Calculated properties

- B1 MgO, pair made of a B atom occupying a Mg lattice site and a Sc atom occupying a Mg lattice site (B(Mg)–Sc(Mg)), charge +1, spin 1/2, about Cs symmetry, nucleus: Mg with 6 O at 2.04 to 2.12 Å and 1 B at 2.53 Å, 2.53 Å from the atom with the most spin: HSE06 ²⁵Mg NQCC -1.53 MHz, asymmetry of the EFG tensor 0.38, spin density integrated over the atom's Voronoi cell 0.006 electrons, s contribution to the site's PAW-sphere spin magnetisation 0.002 electrons